First-principles data

- bare monoclinic HfO2(-111) substrate, ordered monolayer of the thiol C12H26S (R-SH → RS* + H*, R = dodecyl, H* on a surface anion), coverage 4.58 molecules nm⁻², 2 per surface cell: r2SCAN+rVV10 on rev-vdW-DF2 geometries (remark: this kind of calculation missed its lab check; such changes were mostly too negative; protons moved, so the layer isn't quite the equation's product) change in work function on coating (the step in the vacuum level, with no band bending) -0.67 eV
- unmodified molybdenum (110), ordered monolayer of the carboxylic acid C5H10O2 (R-COOH → RCOO* + ½ H2, R = butyl), coverage 3.58 molecules nm⁻², 1 per surface cell: BEEF-vdW on rev-vdW-DF2 geometries (remark: this kind of calculation missed its lab check; such changes were mostly too negative; a carboxylate has bent over, and binds through its carbon too) change in work function on coating -0.76 eV
- clean TiN(100), ordered monolayer of the alkyne C6H10 (R-C≡CH → RCC* + ½ H2, R = butyl), coverage 3.74 molecules nm⁻², 1 per surface cell: rev-vdW-DF2 (remark: this kind of calculation missed its lab check; such changes were mostly too negative) change in work function on coating 0.44 eV
- α-quartz SiO2(0001) surface with a geminal silanol density of 9.7 nm⁻², ordered monolayer of the aminosilane C12H29NSi (O-H* + R-SiMe2(NMe2) → O-SiMe2R* + HNMe2, R = octyl), coverage 3.25 molecules nm⁻², 2 per surface cell: BEEF-vdW on rev-vdW-DF2 geometries (remark: this kind of calculation missed its lab check; such changes were mostly too negative) change in work function on coating (the step in the vacuum level, with no band bending) -1.40 eV
- unmodified copper (100), ordered monolayer of the phosphonic acid C18H39O3P (R-PO(OH)2 → RPO3H* + ½ H2, R = octadecyl), coverage 3.94 molecules nm⁻², 1 per surface cell: rev-vdW-DF2 (remark: this kind of calculation missed its lab check; such changes were mostly too negative) change in work function on coating -1.45 eV
- bare monoclinic ZrO2(-111) substrate, ordered monolayer of the phosphonic acid C8H19O3P (R-PO(OH)2 → RPO3H* + H*, R = octyl, H* on a surface anion), coverage 4.51 molecules nm⁻², 2 per surface cell: rev-vdW-DF2 (remark: this kind of calculation missed its lab check; such changes were mostly too negative; a proton has passed between the heads, so the equation gives their average form) change in work function on coating (the step in the vacuum level, with no band bending) -1.18 eV
- hydrogen-terminated silicon (111) surface with a single hydrogen atom on every outermost silicon atom, ordered monolayer of the alkene C14H28 (Si-H* + R-CH=CH2 → Si-CH2CH2R*, R = dodecyl), coverage 3.13 molecules nm⁻², 2 per surface cell: optB88-vdW on rev-vdW-DF2 geometries (remark: this kind of calculation missed its lab check; such changes were mostly too negative) change in work function on coating (the step in the vacuum level, with no band bending) -0.67 eV
- unmodified tungsten (110), ordered monolayer of the carboxylic acid C13H26O2 (R-COOH → RCOO* + ½ H2, R = dodecyl), coverage 3.54 molecules nm⁻², 1 per surface cell: BEEF-vdW on rev-vdW-DF2 geometries (remark: this kind of calculation missed its lab check; such changes were mostly too negative; a carboxylate has bent over, and binds through its carbon too; a packing with broken molecules is lower, so the layer may not last) change in work function on coating -0.96 eV